{"formula": "Σ5 (210)[001] symmetric tilt grain boundary in CsCl-type NiAl", "case": "uniaxial strain along the GB normal at 0 K with no lateral strain, 88-site bicrystal supercell, shortest dimension 5.7 Å, 14 Å between GBs, E_cut = 450 eV, zero strain at the clean bicrystal length, positive in tension", "xc": "PBEsol", "normal stress (at 0% strain) [GPa]": 0.2, "normal stress (at 3% strain) [GPa]": 7.2, "normal stress (at 6% strain) [GPa]": 11.9, "normal stress (at 9% strain) [GPa]": 15.7, "normal stress (at 12% strain) [GPa]": 18.8, "normal stress (at 13.5% strain) [GPa]": 19.9}
{"formula": "interstitial O at the (11-21)[1-100] symmetric tilt grain boundary in hcp Ti", "case": "one O atom per 0.25 nm² of boundary, pulled along its normal at 0 K with the lateral lattice held, 36-site bicrystal 5.1 Å across at its narrowest with boundaries 13 Å apart, strain counted from the clean bicrystal's length, tension positive", "xc": "r2SCAN", "remark": "a lower structure of the boundary may exist; the cell's two boundaries interact; the boundary hardly binds this guest, so it's unlikely to reach this coverage; not fully relaxed; a rearranged structure's, as it has already given way in part", "normal stress (at 30.75% strain) [GPa]": 11.4, "normal stress (at 31.5% strain) [GPa]": 12.4, "normal stress (at 33% strain) [GPa]": 12.5}
{"formula": "Mo segregated to a substitutional site at the Σ5 (310)[001] STGB in fcc Cu", "case": "boundary area 0.20 nm² per molybdenum atom, laterally clamped tension normal to the boundary at 0 K, bicrystal with 40 sites, least width 3.6 Å, boundary spacing 12 Å, clean bicrystal length as gauge length, tension counted positive", "xc": "PBEsol", "normal stress (at 18% strain) [GPa]": 21.8, "normal stress (at 21% strain) [GPa]": 22.9, "normal stress (at 22.5% strain) [GPa]": 23.4}
{"formula": "fcc Al Σ7 (321)[1̄11] symmetric tilt GB with Pb substituted for Al", "case": "boundary area 0.30 nm² per lead atom, laterally clamped tension normal to the boundary at 0 K, bicrystal with 52 sites, least width 4.9 Å, boundary spacing 14 Å, clean bicrystal length as gauge length, tension counted positive", "xc": "r2SCAN", "remark": "a rearranged structure's, as it has already given way in part", "normal stress (at 21% strain) [GPa]": 5.3}
{"formula": "perfect crystal of hcp Ru", "case": "tensile test along the (101̄3) normal at 0 K with fixed in-plane lattice parameters and no shear, slip prevented by using the smallest cell, tension taken as positive", "xc": "PBEsol", "normal stress (at 13.5% strain) [GPa]": 41.6, "normal stress (at 15% strain) [GPa]": 39.8, "normal stress (at 18% strain) [GPa]": 37.4, "normal stress (at 21% strain) [GPa]": 36.0}